DFT results

SrCaY4S8 (R3m) / r2SCAN+rVV10 / electron band mass: 0.63 m₀